Simulation summary

Q: What does r2SCAN ΔSCF on r2SCAN+rVV10 geometries give for a C atom (in C6H16N2Zr; bonded to 3 H and N; one of 2 alike) of the adsorbed product of the step O-H* + O-Zr(NEtMe)3* → (O)2Zr(NEtMe)2* + HNEtMe (earlier: Zr(NEtMe)4 binds at O-H and loses NEtMe as HNEtMe) on hydroxylated (0001) slab of hexagonal La2O3 (OH coverage: 10.0 nm⁻²) (surface coverage 0.83 nm⁻²) (remark: not checked against measurements; one of several forms of this termination; the surface is metastable, as it has a lower form; the product may have lower forms)?
A: The initial-state part of the C 1s shift (relative to C bonded to 3 H and N in gaseous Zr(NEtMe)4, a mean over 4 such atoms) is -0.97 eV.